With r²SCAN, we obtain for a complex of a N atom occupying an O lattice site and an Al atom occupying a La lattice site in hexagonal La2O3 (P-3m1) a binding energy Eb for Al(La)[0] + N(O)[-] ⇌ (Al(La)-N(O))[-] (energy cost of separating the pair) of 0.17 eV.
Calculations on a Cr atom occupying a Sr lattice site in ordered SrSe0.75S0.25 (R-3m) (on the 6c site with fractional coordinates (0, 0, 0.13)) with r2SCAN+rVV10 with HSE06 band edges yield an emission FWHM at 300 K for electron capture in charge state +1 of 0.52 eV.
With r²SCAN, we obtain for a (110) slab of fcc Au (outermost layer Au, subsurface Au) a tensile surface stress τ averaged over in-plane directions of 1.4 N/m.
Calculations on a Sn atom occupying an As lattice site in ordered TiRhSb0.5As0.5 (Pm) (1b site (0.62, 0.5, 0.37), under growth conditions most favorable to the defect) with r2SCAN with HSE06 band edges yield a defect formation energy at mid-gap of -0.22 eV.
Calculations on a missing O atom in BaSr2GaO4F (I4/mcm) (defect formation energy minimized over growth conditions) with r2SCAN with HSE06 band edges (remark: further charges may be stable) yield a formation energy (charge +2, Fermi level at VBM) of -4.06 eV, a formation energy (charge +1, Fermi level at VBM) of -1.77 eV and a formation energy (charge 0, Fermi level at VBM) of 1.02 eV.
Calculations on a (101) slab of Mn8N (I4/mmm) (outermost layer N, subsurface 3 Mn) with r²SCAN yield an E_vac − EF of 4.02 eV.
Calculations on Mg vacancy in MgHgCd2Se4 (I-42m) with DD-RSH-CAM yield a (4+/2+) CTL above the VBM of 0.26 eV, a (4+/2+) CTL below the CBM of 1.85 eV, a (2+/0) CTL above the VBM of 0.87 eV, a (2+/0) CTL below the CBM of 1.24 eV, a (0/2-) CTL above the VBM of 1.30 eV and a (0/2-) CTL below the CBM of 0.81 eV.
With r²SCAN, we obtain for CaCuP2O7 (P21/c) an E_f of -2.42 eV atom⁻¹.
Calculations on an Al atom occupying a Mg lattice site in ordered Mg0.5Hg0.5SnAs2 (I-4) (defect formation energy minimized over growth conditions) with r2SCAN+rVV10 with HSE06 band edges (remark: further charges may be stable) yield a formation energy (charge +1, Fermi level at VBM) of -0.31 eV and a formation energy (charge 0, Fermi level at VBM) of 0.14 eV.
Calculations on a F atom occupying an O lattice site in ZnAl10O16 (R3m) (9b site (0.17, 0.83, 0.76), under growth conditions most favorable to the defect) with r2SCAN with HSE06 band edges (remark: further charges may be stable) yield a formation energy (charge +1, Fermi level at VBM) of -2.87 eV and a formation energy (charge -1, Fermi level at VBM) of 10.21 eV.
Calculations on a missing Y atom in Y3ScO6 (Ia-3) (defect formation energy minimized over growth conditions) with r2SCAN with HSE06 band edges yield a formation energy (charge +3, Fermi level at VBM) of 3.11 eV, a formation energy (charge +1, Fermi level at VBM) of 4.63 eV, a formation energy (charge 0, Fermi level at VBM) of 5.75 eV, a formation energy (charge -2, Fermi level at VBM) of 8.88 eV and a formation energy (charge -3, Fermi level at VBM) of 10.85 eV.
With r²SCAN, we obtain for a (101) slab of Mn3Co4Ge (I4/mmm) (outermost layer a half layer of Ge, subsurface Co) an outward displacement of the outermost Ge atoms relative to the slab centre of -0.10 Å.
Calculations on Fe on Ce's site in ceria (CeO2) (Fm-3m) (in the growth that favours it most) with r2SCAN with HSE06 band edges (remark: further charges may be stable) yield a defect formation energy at mid-gap of 3.02 eV.
Calculations on a random alloy of MoSSe (R3m) with r2SCAN+rVV10 yield an E_f of -0.87 eV atom⁻¹.
With HSE06, we obtain for a Mn atom occupying a Ga lattice site in Sr3GaN3 (P63/m) (remark: further charges may be stable) a (2+/+) CTL above the VBM of 0.88 eV and a (2+/+) CTL below the CBM of 0.54 eV.
With r²SCAN, we obtain for Y3ZrN4 (Cmmm) an E_f of -1.97 eV atom⁻¹.